Computed values

PBEsol predicts that a B adatom on Ru(10-10) (remark: the same calculation in r2SCAN+rVV10 missed its lab check on barriers) has a hopping diffusion barrier in the easiest direction of 0.817 eV and a hopping diffusion barrier in the second easiest direction of 1.134 eV.

r²SCAN+rVV10 gives a single In adatom on θ-TaN(0001), with a full layer of NH in the places of the next N (remark: this method missed its lab check on barriers; the program warned about an electronic state; the slab's magnetism may be an artefact; an idealized termination) a hopping diffusion barrier in the easiest direction of 0.138 eV.

r²SCAN+rVV10 predicts that a Pb adatom on Au(100) (remark: this method missed its lab check on barriers) has a hopping diffusion barrier in the easiest direction of 0.598 eV and a barrier for exchange with a surface atom of 0.386 eV.

rev-vdW-DF2 gives a single Ru adatom on monolayer h-BN under 3% of biaxial tension (remark: the same calculation in r2SCAN+rVV10 missed its lab check on barriers) a hopping diffusion barrier in the easiest direction of 0.426 eV.

PBEsol gives an Os adatom on Ag(111) (remark: the same calculation in r2SCAN+rVV10 missed its lab check on barriers) a hopping diffusion barrier in the easiest direction of 0.036 eV.

r²SCAN+rVV10 predicts that a Si adatom on Mo(211) (remark: this method missed its lab check on barriers; the slab's magnetism may be an artefact) has a hopping diffusion barrier in the easiest direction of 0.614 eV, a hopping diffusion barrier in the second easiest direction of 1.968 eV and a barrier for exchange with a surface atom of 1.770 eV.

r²SCAN+rVV10 predicts that an adsorbed Ir monomer on compressively strained Ni(111) (1.5%, biaxial) (remark: not checked against measurements) has a hopping diffusion barrier in the easiest direction of 0.050 eV.

RPBE gives a single cobalt adatom on the (111) surface of rhodium with quarter-monolayer chlorine coverage (remark: not checked against measurements; the added element's arrangement is assumed) a hopping diffusion barrier in the easiest direction of 0.459 eV.

r²SCAN+rVV10 gives an adsorbed Ni monomer on compressively strained Pt(111) (3%, biaxial) (remark: not checked against measurements) a hopping diffusion barrier in the easiest direction of 0.216 eV.

rev-vdW-DF2 predicts that one Mn adatom on graphene stretched biaxially by 3% (remark: the same calculation in r2SCAN+rVV10 missed its lab check on barriers; a closer site of lower spin may have been missed) has a hopping diffusion barrier in the easiest direction of 0.082 eV.

PBEsol gives a single W adatom on Cu(100) with a quarter monolayer of Cl (remark: not checked against measurements; the adatom is metastable, as it's lower once it enters or rearranges the surface; it may sink or react before it hops; functionals disagree on its spin; the added element's arrangement is assumed) a hopping diffusion barrier in the easiest direction of 0.589 eV.

r²SCAN+rVV10 predicts that a single chromium adatom supported on monolayer ZrS2 in the 1T phase (remark: this method missed its lab check on barriers; may depend on the cell and k-mesh) has a hopping diffusion barrier in the easiest direction of 0.634 eV.

r²SCAN+rVV10 gives a lone indium adatom on otherwise adsorbate-free β-Si3N4(0001) (remark: this method missed its lab check on barriers; the adatom is metastable, as it's lower once it enters or rearranges the surface; the surface is metastable, as it has a lower form) a hopping diffusion barrier in the easiest direction of 0.485 eV.

RPBE predicts that a Ge adatom on Pd(100) (remark: the same calculation in r2SCAN+rVV10 missed its lab check on barriers; the program warned about an electronic state; the slab's magnetism may be an artefact) has a hopping diffusion barrier in the easiest direction of 1.070 eV and a barrier for exchange with a surface atom of 0.570 eV.

RPBE gives Cu/Al(111) (single adatom, 1.5% biaxial tensile strain) (remark: not checked against measurements) a hopping diffusion barrier in the easiest direction of 0.033 eV and a barrier for exchange with a surface atom of 0.374 eV.

r²SCAN+rVV10 gives one In atom adsorbed on Si(111) with each topmost Si atom capped by a single F (remark: this method missed its lab check on barriers; may depend on the cell and k-mesh; an idealized termination) a hopping diffusion barrier in the easiest direction of 0.115 eV.

r²SCAN+rVV10 predicts that a Ni adatom on Zn(0001) (remark: this method missed its lab check on barriers; the adatom is partly embedded, or the surface buckles under it) has a hopping diffusion barrier in the easiest direction of 0.028 eV and a barrier for exchange with a surface atom of 0.576 eV.

RPBE predicts that one adsorbed Sn atom on the bare (100) surface of ZrN (remark: the same calculation in r2SCAN+rVV10 missed its lab check on barriers; the program warned about an electronic state) has a hopping diffusion barrier in the easiest direction of 1.177 eV.

PBEsol predicts that a single Sb adatom on Re(0001) (remark: the same calculation in r2SCAN+rVV10 missed its lab check on barriers) has a hopping diffusion barrier in the easiest direction of 0.120 eV.

HSE06//r²SCAN+rVV10 gives a single V atom adsorbed on monolayer MoSe2 (remark: the same calculation in r2SCAN+rVV10 missed its lab check on barriers) a hopping diffusion barrier in the easiest direction of 0.382 eV.

r²SCAN+rVV10 gives a single Pd atom adsorbed on monolayer WSe2 (remark: this method missed its lab check on barriers) a hopping diffusion barrier in the easiest direction of 0.345 eV.

PBEsol gives a F adatom on Os(0001) (remark: the same calculation in r2SCAN+rVV10 missed its lab check on barriers) a hopping diffusion barrier in the easiest direction of 0.206 eV.

RPBE predicts that a Co self-adatom on Co(0001) with 25 at.% Cr in the outermost layer (remark: not checked against measurements; a lower route may have been missed; the added element's arrangement is assumed) has a hopping diffusion barrier in the easiest direction of 0.530 eV.

r²SCAN+rVV10 gives a single Mg adatom on bare InAs(110) (remark: this method missed its lab check on barriers; the adatom is metastable, as it's lower once it enters or rearranges the surface) a hopping diffusion barrier in the easiest direction of 0.699 eV and a hopping diffusion barrier in the second easiest direction of 1.196 eV.